crystal & space group & case & theory & remark & result \\
\hline
Na$_{2}$MgSiO$_{4}$ & Pc, no. 7 & - & HSE06 hybrid DFT & - & calculated least direct gap 5.77 eV \\
Pm$_{2}$InTe & Cmcm, no. 63 & - & r2SCAN meta-GGA & - & volume 31 Å³ per atom \\
NiGe$_{8}$As$_{7}$Te$_{20}$ & Cm, no. 8 & - & r²SCAN+rVV10 & - & bulk modulus 35 GPa \\
Fe14CoGe & Cmmm & - & r2SCAN meta-GGA & 44% if the elements aren't told apart & share of the equilibrium shape on its main form of face 26 % \\
Ag4Ta7(PF6)F42 & P1 & - & r²SCAN+D4 & - & calculated band gap 1.2 eV \\
Ba$_{2}$TiS$_{4}$ & P2$_{1}$/c, no. 14 & without spin polarization & r²SCAN+rVV10 & - & formation energy -2.1 eV per atom \\
CuAl$_{2}$AsSe$_{2}$ & I-4m2, no. 119 & - & HSE06 hybrid DFT & - & calculated band gap 1.9 eV \\
Na$_{3}$SiTe$_{3}$ & P2$_{1}$/c, no. 14 & - & r²SCAN+rVV10 & - & shear modulus 11 GPa; Young's modulus 28 GPa \\
K4Fe4(PO4)5 & Cc & - & r²SCAN+U & - & formation energy -2.3 eV per atom \\
Mg$_{2}$CdSe$_{3}$ & Cc, no. 9 & Al interstitial & the study of a defect (r²SCAN+rVV10, against HSE06's band edges, with one trapped carrier's self-interaction removed) & - & defect's formation energy in mid-gap, under the growth that favours it 1.97 eV; interstitial's formation energy in mid-gap, from its element 1.54 eV \\
Zr4GaC2 & Cmcm & - & r2SCAN meta-GGA & - & elongation of the equilibrium shape 1.01; flatness of the equilibrium shape 1.03; share of the equilibrium shape on its main form of face 44 %; mean surface energy of the equilibrium shape 1.942 J/m²; formation energy of a 5 nm particle -0.561 eV per atom; sphericity of the equilibrium shape 0.91 \\
CuZn2InS4 & I-4 & - & HSE06 hybrid DFT & - & formation energy -0.8 eV per atom \\